First-principles data

Compound & Symmetry & Theory & Result \\
\hline
Na$_{2}$BiAsTe$_{4}$ & P2/m, #10 & r2SCAN+rVV10 & mean Bader basin volume V$_{Bader}$ of Na 10.3 Å^3; mean Bader basin volume V$_{Bader}$ of Bi 25.8 Å^3; mean Bader basin volume V$_{Bader}$ of As 20.7 Å^3; mean Bader basin volume V$_{Bader}$ of Te 44.0 Å^3 \\
Fr$_{2}$AgCmBr$_{6}$ & Fm$\bar{3}$m, #225 & r2SCAN+rVV10 & mean Bader basin volume V$_{Bader}$ of Fr 44.7 Å^3; mean Bader basin volume V$_{Bader}$ of Ag 19.2 Å^3; Bader basin volume averaged over Cm sites 19.7 Å^3; mean Bader basin volume V$_{Bader}$ of Br 38.6 Å^3 \\
SrPdZn3 & Cmcm & DFT (r2SCAN) & mean Bader basin volume V$_{Bader}$ of Sr 19.0 Å^3; mean Bader basin volume V$_{Bader}$ of Pd 25.2 Å^3; mean Bader basin volume V$_{Bader}$ of Zn 18.6 Å^3 \\
NdCoSb$_{2}$ & P4/nmm, #129 & DFT (r2SCAN) & mean Bader basin volume V$_{Bader}$ of Nd 20.5 Å^3; mean Bader basin volume V$_{Bader}$ of Co 14.6 Å^3; mean Bader basin volume V$_{Bader}$ of Sb 29.8 Å^3 \\
Sc2Ni3Al9 & C2/c & DFT (r2SCAN) & mean Bader basin volume V$_{Bader}$ of Sc 11.7 Å^3; mean Bader basin volume V$_{Bader}$ of Ni 27.1 Å^3; mean Bader basin volume V$_{Bader}$ of Al 11.5 Å^3 \\
PbAcPuO$_{6}$ & P$\bar{3}$1c, #163 & r2SCAN+U & mean Bader basin volume V$_{Bader}$ of Pb 23.3 Å^3; mean Bader basin volume V$_{Bader}$ of Ac 23.1 Å^3; mean Bader basin volume V$_{Bader}$ of Pu 13.2 Å^3; mean Bader basin volume V$_{Bader}$ of O 15.1 Å^3 \\
LaY2Ir7Cu2 & R-3m & DFT (r2SCAN) & mean Bader basin volume V$_{Bader}$ of La 19.6 Å^3; mean Bader basin volume V$_{Bader}$ of Y 13.8 Å^3; mean Bader basin volume V$_{Bader}$ of Ir 19.5 Å^3; mean Bader basin volume V$_{Bader}$ of Cu 11.9 Å^3 \\
Ba2PdPt4Sb3 & P-4m2 & DFT (r2SCAN) & mean Bader basin volume V$_{Bader}$ of Ba 24.7 Å^3; mean Bader basin volume V$_{Bader}$ of Pd 19.7 Å^3; mean Bader basin volume V$_{Bader}$ of Pt 24.6 Å^3; mean Bader basin volume V$_{Bader}$ of Sb 22.3 Å^3 \\
Sc$_{5}$RhPt$_{2}$ & Pbam, #55 & DFT (r2SCAN) & mean Bader basin volume V$_{Bader}$ of Sc 11.6 Å^3; mean Bader basin volume V$_{Bader}$ of Rh 32.5 Å^3; mean Bader basin volume V$_{Bader}$ of Pt 32.3 Å^3 \\
HfZrMo$_{4}$ & F$\bar{4}$3m, #216 & DFT (r2SCAN) & mean Bader basin volume V$_{Bader}$ of Hf 15.2 Å^3; mean Bader basin volume V$_{Bader}$ of Zr 14.7 Å^3; mean Bader basin volume V$_{Bader}$ of Mo 19.7 Å^3 \\
HfV2O7 & Pa-3 & DFT (r2SCAN) & mean Bader basin volume V$_{Bader}$ of Hf 10.1 Å^3; mean Bader basin volume V$_{Bader}$ of V 7.8 Å^3; mean Bader basin volume V$_{Bader}$ of O 18.7 Å^3 \\
Mg$_{5}$PdPt$_{4}$ & P4/mmm, #123 & DFT (r2SCAN) & mean Bader basin volume V$_{Bader}$ of Mg 5.2 Å^3; mean Bader basin volume V$_{Bader}$ of Pd 24.8 Å^3; mean Bader basin volume V$_{Bader}$ of Pt 26.0 Å^3 \\